1. the gas-phase dissociation V(OiPr)3 → V(OiPr)2 + OiPr: ωB97M-V//ωB97X-D3(BJ) (remark: not checked against measurements) bond dissociation energy at 0 K 3.50 eV
2. the gas-phase dissociation SnMeBr3 → SnBr3 + CH3: ωB97M-V//ωB97X-D3(BJ) (remark: not checked against measurements) bond dissociation energy at 0 K 2.79 eV
3. gas-phase dissociation Sn(allyl)Me3 → Sn(allyl)Me2 + CH3: ωB97M-V//ωB97X-D3(BJ) (remark: not checked against measurements) bond dissociation energy at 0 K 2.95 eV
4. gas-phase dissociation InH2(iPr) → InH2 + iPr: r2SCAN-D4//ωB97X-D3(BJ) (remark: not checked against measurements) bond dissociation energy at 0 K 1.99 eV
5. gas-phase dissociation SnMe3(iPr) → SnMe3 + iPr: r2SCAN-D4//ωB97X-D3(BJ) (remark: not checked against measurements) bond dissociation energy at 0 K 2.31 eV
6. reaction ScOF(g) → ScF(g) + O(g): B2GP-PLYP-D3(BJ)//ωB97X-D3(BJ) (remark: not checked against measurements) bond dissociation energy at 0 K 6.77 eV
7. the gas-phase dissociation TeI2 → TeI + I: PBE0-D3(BJ)//ωB97X-D3(BJ) (remark: not checked against measurements) bond dissociation energy at 0 K 1.58 eV
8. unimolecular gas-phase decomposition of P(NCO)3 to P(NCO)2 + NCO: B2GP-PLYP-D3(BJ)//ωB97X-D3(BJ) (remark: not checked against measurements) bond dissociation energy at 0 K 3.71 eV
9. reaction MoH2F3(g) → MoH2F2(g) + F(g): CCSD(T)//ωB97X-D3(BJ) (remark: not checked against measurements; a ground state's spin is unsure) bond dissociation energy at 0 K 4.38 eV
10. the gas-phase dissociation SiH3(tBu) → SiH3 + tBu: B2GP-PLYP-D3(BJ)//ωB97X-D3(BJ) (remark: not checked against measurements) bond dissociation energy at 0 K 3.29 eV
11. reaction PdOBr(g) → PdBr(g) + O(g): r2SCAN-D4//ωB97X-D3(BJ) (remark: not checked against measurements) bond dissociation energy at 0 K 3.21 eV
12. reaction AlCl2(OSiH3)(g) → AlCl(OSiH3)(g) + Cl(g): PBE0-D3(BJ)//ωB97X-D3(BJ) (remark: not checked against measurements) bond dissociation energy at 0 K 4.87 eV
13. reaction YCl3(C2H4)(g) → YCl2(C2H4)(g) + Cl(g): PBE0-D3(BJ)//ωB97X-D3(BJ) (remark: not checked against measurements) bond dissociation energy at 0 K 4.63 eV
14. reaction HfCl2(g) → HfCl(g) + Cl(g): r2SCAN-D4//ωB97X-D3(BJ) (remark: not checked against measurements) bond dissociation energy at 0 K 5.40 eV
15. the gas-phase dissociation TiCl3(NH2) → TiCl3 + NH2: ωB97M-V//ωB97X-D3(BJ) (remark: not checked against measurements; unsure, as CCSD(T) disagrees) bond dissociation energy at 0 K 3.20 eV
16. the gas-phase dissociation Al(allyl)Me2 → AlMe2 + allyl: B2GP-PLYP-D3(BJ)//ωB97X-D3(BJ) (remark: not checked against measurements) bond dissociation energy at 0 K 2.89 eV
17. gas-phase dissociation Al(nPr)Cl → AlCl + nPr: B2GP-PLYP-D3(BJ)//ωB97X-D3(BJ) (remark: not checked against measurements) bond dissociation energy at 0 K 1.28 eV
18. the gas-phase dissociation Se(NH2)(NEtMe) → Se(NH2) + NEtMe: CCSD(T)//ωB97X-D3(BJ) (remark: not checked against measurements) bond dissociation energy at 0 K 2.02 eV
19. reaction Al(GeH3)Cl2(g) → Al(GeH3)Cl(g) + Cl(g): CCSD(T)//ωB97X-D3(BJ) (remark: not checked against measurements) bond dissociation energy at 0 K 5.00 eV
20. gas-phase dissociation Si(NH2)(NMe2) → Si(NMe2) + NH2: ωB97M-V//ωB97X-D3(BJ) (remark: not checked against measurements) bond dissociation energy at 0 K 4.28 eV
21. reaction AlH2(AsH3)(g) → AlH(AsH3)(g) + H(g): B2GP-PLYP-D3(BJ)//ωB97X-D3(BJ) (remark: not checked against measurements) bond dissociation energy at 0 K 2.29 eV
22. gas-phase dissociation CuH(vtms) → Cu(vtms) + H, vtms: vinyltrimethylsilane: r2SCAN-D4//ωB97X-D3(BJ) (remark: not checked against measurements) bond dissociation energy at 0 K 3.64 eV
23. unimolecular gas-phase decomposition of ZrF2(OH)2 to ZrF2(OH) + OH: B2GP-PLYP-D3(BJ)//ωB97X-D3(BJ) (remark: not checked against measurements) bond dissociation energy at 0 K 5.51 eV
24. reaction YCl3(g) → YCl2(g) + Cl(g): CCSD(T)//ωB97X-D3(BJ) (remark: not checked against measurements) bond dissociation energy at 0 K 5.30 eV